tetragonal La4CaN4 [I4/m, No. 87], (0 0 1) face, t_film = 10.5 Å by r²SCAN+SOC → density of states within about 0.2 eV of the Fermi level 0.376 states/eV per atom
cubic InNiPdY [F-43m, No. 216] by N12 → density of states within about 0.2 eV of the Fermi level 0.608 states/eV per atom, mean Fermi velocity 5.486 10⁵ m/s
monoclinic Ni2Co [C2/c, No. 15], (1 1 0) face, t_film = 10.6 Å by r²SCAN+rVV10 → density of states within about 0.2 eV of the Fermi level 0.972 states/eV per atom, spin polarisation near the Fermi level -71.52 %, largest spin moment on one atom 2.050 μB
rhombohedral Cu2NiSr [R3m, No. 160], (11-20) face, t_film = 6.2 Å by PBEsol → density of states within about 0.2 eV of the Fermi level 0.633 states/eV per atom
tetragonal RhRuSrP2 [I-4m2, No. 119], (1 0 0) face, t_film = 5.9 Å by HSE03 → density of states within about 0.2 eV of the Fermi level 0.545 states/eV per atom
tetragonal CuRuMo2 [P4mm, No. 99], (1 1 0) face, t_film = 9.0 Å by SOGGA → density of states within about 0.2 eV of the Fermi level 0.988 states/eV per atom
WTi2Si2, film with its surfaces parallel to the (101) planes, around 11 Å in thickness, indices relative to the ordered structure's axes by HSE06 → density of states within about 0.2 eV of the Fermi level 0.344 states/eV per atom
cubic Ti3Te [Pm-3m, No. 221], (1 1 1) face, t_film = 14.1 Å by PBEsol → density of states within about 0.2 eV of the Fermi level 1.210 states/eV per atom
tetragonal CuPtCo [P4mm, No. 99], (1 1 0) face, t_film = 7.6 Å by r²SCAN+rVV10 → density of states within about 0.2 eV of the Fermi level 0.656 states/eV per atom, spin polarisation near the Fermi level -39.29 %, largest spin moment on one atom 2.151 μB
tetragonal GaGe2Bi [I-42d, No. 122], (1 1 0) face, t_film = 8.5 Å by r²SCAN+SOC → density of states within about 0.2 eV of the Fermi level 0.170 states/eV per atom
trigonal Sc2BaS3 [P-3m1, No. 164] by HSE06 → density of states within about 0.2 eV of the Fermi level 0.387 states/eV per atom
orthorhombic Rh6ZrSc5 [Cmmm, No. 65], (0 1 0) face, t_film = 6.7 Å by r2SCAN → density of states within about 0.2 eV of the Fermi level 0.651 states/eV per atom
La2Rh2Au [Cmmm] by HSE06 → density of states within about 0.2 eV of the Fermi level 0.439 states/eV per atom
Sc4AgZn2Al [R-3m], (10-10) surface, 4.1 Å film by HSE06 → density of states within about 0.2 eV of the Fermi level 0.803 states/eV per atom
ScLa2, film with its surfaces parallel to the (110) planes, ≈10 Å thick, La → Y substitution at the outermost La sites by r2SCAN → density of states within about 0.2 eV of the Fermi level 2.008 states/eV per atom
Ta2NbWC4 [P4mm], (110) surface, 11.1 Å film by r2SCAN → density of states within about 0.2 eV of the Fermi level 0.394 states/eV per atom
rhombohedral Zn2Au4LaMg [R-3m, No. 166], (10-10) face, t_film = 6.4 Å by r2SCAN → density of states within about 0.2 eV of the Fermi level 0.450 states/eV per atom
tetragonal PdNb [P4/mmm, No. 123], (1 0 1) face, t_film = 13.8 Å by SCAN+rVV10 → density of states within about 0.2 eV of the Fermi level 0.837 states/eV per atom
monoclinic Zn4Pd3Mg2 [C2/m, No. 12], (0 1 0) face, t_film = 5.9 Å by PBEsol → density of states within about 0.2 eV of the Fermi level 0.390 states/eV per atom
monoclinic Co2NiSe4 by TM → density of states within about 0.2 eV of the Fermi level 0.583 states/eV per atom
cubic RhLaSi [P2_13, No. 198], (0 0 1) face, t_film = 6.3 Å by PBEsol → density of states within about 0.2 eV of the Fermi level 0.622 states/eV per atom
tetragonal Pd2ZrSr [P4/mmm, No. 123], (1 1 0) face, t_film = 7.2 Å by r2SCAN (remark: doubtful) → density of states within about 0.2 eV of the Fermi level 0.639 states/eV per atom
VSn2 [P6422], (0001) surface, 4.9 Å film by LDA → density of states within about 0.2 eV of the Fermi level 1.103 states/eV per atom, spin polarisation near the Fermi level 42.30 %, largest spin moment on one atom 2.898 μB
tetragonal InLa4Te3 [I4/mmm, No. 139], (1 0 0) face, t_film = 12.8 Å by r²SCAN+SOC → density of states within about 0.2 eV of the Fermi level 0.409 states/eV per atom